First-principles data

Formula & Space group & Case & Method & Result \\
\hline
zinc-blende SiGe & - & -2% strain applied along the [111] axis & GFN1-xTB (tight binding) & strain-induced change in total energy 3.540 meV/atom; σ_uniaxial (tensile > 0) -2.473 GPa \\
PdPtCo2O4 & P2/m & +2.25% biaxial strain in the (010) plane & PET-MAD-S 1.6 (machine-learned potential) & strain-induced change in total energy 16.76 meV/atom; direction-averaged in-plane stress σip (positive for tension) 11.30 GPa \\
sodium lithium niobium oxide (NaLiNb2O6) & R3, No. 146 & -0.8% isotropic strain within the (0001) plane & PET-OMAD-S+D3(BJ) (machine-learned potential) & strain-induced change in total energy 1.521 meV/atom; direction-averaged in-plane stress σip (positive for tension) -2.621 GPa \\
Mo2S3 & P21/m & +2.4% biaxial strain in the (100) plane & PET-OMat-S (machine-learned potential) & strain-induced change in total energy 9.232 meV/atom; direction-averaged in-plane stress σip (positive for tension) 3.528 GPa \\